First-principles data

crystal; space group; case; functional; remark; result
excess Na atom in non-crystalline Y2Si2O7; -; charge +1, mean over cells; r²SCAN; a learned potential made the glass; "Bader charge of Na (at the start of migration) 0.90 e; net spin moment (at the start of migration) 0 μB; distance from Na to its nearest atom (at the start of migration) 2.28 Å; strain energy of the glass (at the start of migration) 0.37 eV"
HfO2 on Si(001); -; "Hf atom (bonded to 8 O at 2.03 to 2.81 Å; 3.0 Å into the amorphous HfO2 from the interface) in a stack"; HSE06; one small model of the interface; intrinsic-atomic-orbital (IAO) charge of Hf (ground state) 1.54 e
the aqueous conversion of [VOF2(H2O)3] (distorted octahedral, doublet) to [VOF2(H2O)2] (trigonal bipyramidal, doublet); -; balanced by liquid water; LC-ωPBE-D3(BJ)/SMD//B3LYP-D4 with no outer waters; not checked against measurements; standard Gibbs energy change at 25 °C -12.7 kJ/mol
Si; Fd-3m; interstitial La at the Frank partial of interstitial type, Burgers vector 1/3⟨111⟩, line along ⟨110⟩, fault plane (111), core structure: 5/7 ring, with every atom fourfold, one defect per 15.4 Å of line; r²SCAN; -; "distance from La to its nearest atom (at the core, charge +1) 2.81 Å; Löwdin charge of La (at the core, charge +1) 0.43 e; distance of its best site from the core's centre (charge +1) 2.6 Å; excess Voronoi volume of its best site in the clean core (charge +1) 4.2 %"
gas-phase reaction BCl2(NHEt) → BCl2(NH2) + C2H4; -; -; r2SCAN-D4//PBE0-D3(BJ); not checked against measurements; activation enthalpy at 298 K (one step) 321.7 kJ/mol
formation of MoF3* and NH* from Mo(NH)F3* on the Mo/N-terminated (001) facet of β-phase Mo2N; -; -; r2SCAN+rVV10//rev-vdW-DF2; the same calculation in rev-vdW-DF2 missed its lab check; activation barrier from the adsorbed reactant 1.71 eV
P2 on the mixed aluminum/rhodium-terminated RhAl (110) surface; -; -; rev-vdW-DF2; an adsorbate's atoms are at most weakly bonded to each other; "net Bader charge on the adsorbate -0.76 e; work function change on adsorption (one adsorbate per 1.01 nm²) 0.15 eV; highest harmonic wavenumber of the adsorbate 318 cm-1"
a-Al2O3-coated MoS2 monolayer; -; "O dangling bond (backed by two Al) with added H (charge 0; 1.7 Å into the amorphous Al2O3 from the interface; nearest its centre are H at 0.5 Å, O at 0.5 Å and Al at 2.2 Å) in a stack"; PBEsol on HSE06+D3(BJ) geometries; "atoms' shifts narrowly missed their lab check; one small model of the interface; includes a wider rearrangement of the stack"; "initial-state O 1s binding-energy shift caused by the defect (one atom 3.1 Å from the defect's centre) -2.00 eV; initial-state O 1s binding-energy shift caused by the defect (one atom 3.2 Å from the defect's centre) -0.20 eV; initial-state Al 2p binding-energy shift caused by the defect (one atom 3.3 Å from the defect's centre) -0.86 eV; initial-state O 1s binding-energy shift caused by the defect (one atom 3.3 Å from the defect's centre) -0.02 eV; initial-state S 2p binding-energy shift caused by the defect (one atom 3.3 Å from the defect's centre) -0.10 eV; initial-state Al 2p binding-energy shift caused by the defect (one atom 3.5 Å from the defect's centre) -0.01 eV"
P21/c ZrO2 with 3.12% of the cations replaced by Ca and 6.25% by Nb; -; stress-free, one quasi-random Zr29Nb2CaO64 cell; r2SCAN+rVV10; -; "mean Bader charge of Nb 2.88 e; mean Bader charge of Zr 2.68 e; mean Bader charge of Ca 1.58 e; mean Bader charge of O -1.33 e"
otherwise H-saturated Si(001)(2×1); -; "reaction Si2H5* + H* → SiH2* + SiH4(g) (elimination from an adsorbed fragment; the group's SiH3 leaves with the other site's H, and its Si atom bonds to that site) at the two atoms of one dimer (Ge-Si2H5 and Ge-H), 2.36 nm² cell"; r2SCAN+rVV10; "not checked against measurements; a lower path may exist"; "activation barrier 2.32 eV; reverse barrier (from the adsorbed products) 1.36 eV; overall barrier (largest rise from any state to a later one, desorption included) 2.32 eV"
the gas-phase dissociative electron attachment e⁻ + SbH2(NH2) → SbH(NH2) + H⁻; -; -; ωB97M-V//ωB97X-D3(BJ); not checked against measurements; thermochemical threshold energy at 0 K 1.91 eV
AlCl3 adsorbed on amorphous SiO2 with 4.1 OH per nm²; -; coverage 0.69 per nm², intact; HSE06-D3//r2SCAN+rVV10; "the same calculation in r2SCAN+rVV10 missed its lab check; one small patch, and a learned potential made the glass; counts from the monomer, though the vapour can be largely dimers; the surface is metastable, as it has a lower form"; adsorption energy (negative if bound) -1.88 eV